crystal  symmetry  case  functional  remark  result
Mo₂TaHfZr₄C₈  C2/m  +1% biaxial strain in the (001) plane  r2SCAN  -  longest distance from Zr to its first shell of neighbours 2.347 Å; strain normal to the (001) plane -0.595 %
CuCo₃Zr₈  C222  +0.5% biaxial strain in the (010) plane  r2SCAN  -  longest distance from Zr to its first shell of neighbours 3.505 Å; strain normal to the (010) plane -0.655 %
ordered Hf₂.₅Zr₀.₅ZnO  Amm2  at 8 GPa  r2SCAN  -  longest distance from Zr to its first shell of neighbours 2.253 Å; change in volume -4.524 %
ordered Hf₀.₅Zr₀.₅Se₁.₇₅Te₀.₂₅  Cm  at 1.5 GPa  r2SCAN+D3(BJ)  -  longest distance from Zr to its first shell of neighbours 2.878 Å; change in volume -4.386 %
Pt₂SnZrSe₈  P1  +1% biaxial strain in the (001) plane  r2SCAN+rVV10  -  longest distance from Zr to its first shell of neighbours 2.801 Å; strain normal to the (001) plane -0.434 %
ordered ZrTa₀.₅Nb₀.₅Ge  Immm  +1.2% biaxial strain in the (001) plane  r2SCAN  -  longest distance from Zr to its first shell of neighbours 2.835 Å; strain normal to the (001) plane -0.640 %
Zr₃PbBa₂O₉  C2  +1.2% biaxial strain in the (100) plane  r2SCAN  -  longest distance from Zr to its first shell of neighbours 2.204 Å; strain normal to the (100) plane -0.812 %
ZrSe3  Cmcm  at 2 GPa  r2SCAN+D3(BJ)  -  longest distance from Zr to its first shell of neighbours 2.840 Å; change in volume -4.808 %
ZrAl₂BaO₆  P2₁/c  at 10 GPa  r2SCAN  -  longest distance from Zr to its first shell of neighbours 2.240 Å; change in volume -6.765 %
WCrZr₁₀  P-1  +0.8% biaxial strain in the (001) plane  r2SCAN  doubtful: the result may have an error that comes from the set-up or the analysis  longest distance from Zr to its first shell of neighbours 3.696 Å
Zr2TiWN4  C2/m  -0.5% biaxial strain in the (100) plane  r2SCAN  -  longest distance from Zr to its first shell of neighbours 2.273 Å; strain normal to the (100) plane 0.462 %
ZrV2N  Cmmm  at 10 GPa  r2SCAN  -  longest distance from Zr to its first shell of neighbours 2.256 Å; change in volume -4.790 %
ZrS₃  Cmcm  at 4.5 GPa  HSE06+D3  -  longest distance from Zr to its first shell of neighbours 2.648 Å; change in volume -9.548 %
CdZrHfC  Amm2  -  r2SCAN  -  longest distance from Zr to its first shell of neighbours 2.331 Å
Zr2HfPdSi4  Pm  +1.2% uniaxial strain along [100]  r2SCAN  -  longest distance from Zr to its first shell of neighbours 3.081 Å; mean transverse strain -0.485 %
HfZr2Pt4Ge4  Immm  at 4 GPa  r2SCAN  -  longest distance from Zr to its first shell of neighbours 3.235 Å; change in volume -2.086 %
Sn₂ZrHf₅Ge  Amm2  -  r2SCAN  -  longest distance from Zr to its first shell of neighbours 3.338 Å
ordered MgHf₀.₅Zr₀.₅N₂  P2/m  -1% biaxial strain in the (001) plane  HSE06  -  longest distance from Zr to its first shell of neighbours 2.206 Å; strain normal to the (001) plane 0.331 %
Ta₂Zr₂C₃  C2/m  at 3 GPa  r2SCAN  -  longest distance from Zr to its first shell of neighbours 2.355 Å; change in volume -1.335 %
ordered Hf₀.₅Zr₀.₅Ag₄  C2/m  +3.6% uniaxial strain along [100]  r2SCAN  -  longest distance from Zr to its first shell of neighbours 3.033 Å; mean transverse strain -1.199 %
CrAlZr₆O₂  Amm2  at 2 GPa  r2SCAN  -  longest distance from Zr to its first shell of neighbours 2.356 Å; change in volume -1.323 %
SnZrHf₂S₈  P1  -  r2SCAN+D3(BJ)  -  longest distance from Zr to its first shell of neighbours 2.629 Å
ordered ZrIn₀.₅Al₀.₂₅Ga₀.₂₅  Cmmm  -  r2SCAN  -  longest distance from Zr to its first shell of neighbours 3.102 Å
Zn₂MoTi₂Zr  Cmmm  +1.5% uniaxial strain along [001]  r2SCAN  -  longest distance from Zr to its first shell of neighbours 3.347 Å; mean transverse strain -0.622 %